DFT results

Q: What does r2SCAN meta-GGA give for La2MnNiGe4 (Amm2)?
A: The mean Bader charge (La) is 1.50 e, the mean Bader charge (Mn) is 0.31 e, the mean Bader charge (Ni) is -0.38 e and the mean Bader charge (Ge) is -0.73 e.

Q: What does r2SCAN meta-GGA give for Y2Pd2Ag (P4/mbm)?
A: The interband ε2 (0.5 eV) is 94, the interband ε2 (0.75 eV) is 55, the interband ε2 (1 eV) is 29, the interband ε2 (1.25 eV) is 19, the interband ε2 (1.5 eV) is 14 and the interband ε2 (2 eV) is 10.

Q: What does r2SCAN meta-GGA give for Zr2NiAs2 (P63/mmc)?
A: The resistivity times mean free path along worst axis is 46.3 ×10⁻¹⁶ Ω m².

Q: What does r2SCAN+rVV10 give for Cs2ScInI6 (No. 225)?
A: The volume is 45 Å³ per atom.

Q: What does r2SCAN+rVV10 give for Sb (No. 221)?
A: The elastic constant (C11) is 153 GPa, the elastic constant (C12) is 18.3 GPa and the elastic constant (C44) is 16.5 GPa.

Q: What does r2SCAN+rVV10 shifted to the HSE06 gap give for CsNaTiSe3 (No. 63)?
A: The refractive index at 589 nm (along a) is 2.62, the refractive index at 589 nm (along b) is 2.60 and the refractive index at 589 nm (along c) is 3.39.

Task: estimate the r2SCAN+U+rVV10 result for KCaMoCl6 (No. 163).
Answer: calculated least direct gap 3.93 eV

Q: What does r2SCAN meta-GGA give for TiV2W (No. 225)?
A: The reflectance (450 nm) is 51 %, the reflectance (550 nm) is 50 %, the reflectance (633 nm) is 50 % and the reflectance (650 nm) is 51 %.

Q: What does r2SCAN meta-GGA give for BaTiV2O8 (No. 12)?
A: The shear modulus is 31.3 GPa, the Young's modulus is 78.8 GPa, the Poisson ratio is 0.26, the density is 3.74 g/cm³, the hydrostatic bulk modulus is 43.9 GPa and the universal anisotropy index is 1.6.

Task: estimate the r2SCAN meta-GGA result for NaY(PO4)F (No. 12).
Answer: mean Bader charge (Na) 0.90 e, mean Bader charge (Y) 2.37 e, mean Bader charge (P) 3.88 e, mean Bader charge (O) -1.58 e and mean Bader charge (F) -0.84 e

Q: What does r2SCAN meta-GGA give for ordered Mg3In1.5Al0.5 (No. 164)?
A: The states at the Fermi level is 0.38 per eV per atom.

Q: What does r2SCAN meta-GGA give for Hf4Bi2AsP (No. 164)?
A: The mean Bader basin volume (Hf) is 15.1 Å³, the mean Bader basin volume (Bi) is 32.6 Å³, the mean Bader basin volume (As) is 25.4 Å³ and the mean Bader basin volume (P) is 23.7 Å³.

Task: estimate the r2SCAN meta-GGA result for YPd6Sn (No. 123).
Answer: interband ε2 (3 eV) 15 and interband ε2 (5 eV) 8.3

Task: estimate the r2SCAN meta-GGA result for La2MgGaS5 (Cmc21).
Answer: energy of formation -1.8 eV per atom

Task: estimate the r2SCAN+rVV10 result for SrPtBi (Pnma).
Answer: nearest neighbours (Pt–Bi) 2.80 Å and nearest neighbours (Sr–Pt) 3.24 Å

Q: What does r2SCAN meta-GGA give for Ca8Mg2Zn (C2/m)?
A: The volume is 35 Å³ per atom.

Task: estimate the r2SCAN meta-GGA result for Eu2Si5N8 (No. 31).
Answer: energy of formation -1.4 eV per atom

Q: What does r2SCAN meta-GGA give for Pt5B2 (C2/c)?
A: The colour CIELAB (L*) is 77, the colour CIELAB (a*) is 0.00, the colour CIELAB (b*) is 8 and the colour CIELAB (C*) is 8.

Q: What does r2SCAN+rVV10 give for Ca3Sn2S7 (No. 46)?
A: The electron density of states mass is 4.4 m_e, the effective density of conduction states at 300 K is 2.3e+20 per cm³, the distance to the next conduction band is 0.00 eV, the hole mass is 3.2 m_e, the hole density of states mass is 3.9 m_e and the effective density of valence states at 300 K is 1.9e+20 per cm³.

Q: What does r2SCAN meta-GGA give for ScZr2Ge2 (P4/mbm)?
A: The electrons per atom (filled shells, Ge 4p) is 3.1 and the band centre from the Fermi level (filled shells, Ge 4p) is -2.86 eV.

Q: What does r2SCAN+rVV10 give for Rb2Mg3Cl8 (No. 12)?
A: The electrons per atom (filled shells, Rb 4p) is 6.0, the band centre from the valence band top (filled shells, Rb 4p) is -8.47 eV, the electrons per atom (filled shells, Cl 3p) is 5.8 and the band centre from the valence band top (filled shells, Cl 3p) is -1.29 eV.

Task: estimate the r2SCAN meta-GGA result for PdPtZnGa (No. 216).
Answer: reflectance (450 nm) 34 %, reflectance (550 nm) 52 %, reflectance (633 nm) 70 % and reflectance (650 nm) 73 %

Task: estimate the r2SCAN+rVV10 shifted to the HSE06 gap result for C20H20Cl2MnN4O2 (No. 2).
Answer: onset of direct absorption at 1 per μm 2.77 eV, calculated onset above band gap 0.02 eV, onset of direct absorption at 10 per μm 4.78 eV, direct absorption at 589 nm 0.00 per μm and efficiency of an ideal solar cell 0.5 μm thick by direct absorption 2.7 %

Q: What does r2SCAN meta-GGA give for LaPdAgAl2 (No. 129)?
A: The states at the Fermi level is 0.64 per eV per atom.

Task: estimate the r2SCAN with spin–orbit coupling result for In2GaCrO6 (R3).
Answer: orbital moments (spins along c, Cr) -0.027 μB and orbital moments (spins along a, Cr) -0.026 μB

Task: estimate the r2SCAN meta-GGA result for Hf4AgZn (No. 123) (remark: metallic, and in good metals electrons carry most of the heat).
Answer: electronic thermal conductivity by Wiedemann Franz at 300 K 18 W/(m K), bulk over shear modulus 1.85, longitudinal sound speed 4.09 km/s, transverse sound speed 2.29 km/s, mean sound speed 2.55 km/s, Debye temperature 279 K and minimum lattice thermal conductivity 0.65 W/(m K)

Q: What does r2SCAN+U give for NaCeTi2O6 (R32)?
A: The volume is 11 Å³ per atom.

Task: estimate the r2SCAN meta-GGA result for ErNiSi3 (No. 65).
Answer: unscreened plasma energy of free electrons 4.31 eV, least unscreened plasma energy over polarisations 2.65 eV, lowest plasmon 17.79 eV, sunlight absorbed by an opaque piece 47 %, daylight through a 10 nm film 22 % and width of hyperbolic range 0.00 eV

Q: What does HSE06 hybrid DFT give for Nd3NbO7 (No. 62) (remark: 4f levels left out)?
A: The calculated least direct gap is 4.48 eV.

Task: estimate the r2SCAN meta-GGA result for Hf2MnPt9 (No. 123).
Answer: states at Fermi level with spin-orbit coupling 0.51 per eV per atom and cohesive energy with spin-orbit coupling 6.05 eV/atom

Task: estimate the r2SCAN meta-GGA result for TmWC2 (No. 62).
Answer: volume 13 Å³ per atom

Task: estimate the r2SCAN+U result for Rb2PuI4Br2 (No. 12).
Answer: energy above hull 45 meV/atom and density 4.63 g/cm³